Computed values

crystal  symmetry  system  theory  result
one-third collapsed orthorhombic SrNi2P2  -  (102) facet, non-spin-polarized  DFT (r2SCAN)  work function 4.0 eV
MnCo5  P-3m1  -  DFT (r2SCAN)  largest atomic moment 3.32 μB; magnetisation 2.20 T; size of the spin polarisation at Fermi level 66 %; lead of parallel spins over the best other order 160 meV per magnetic atom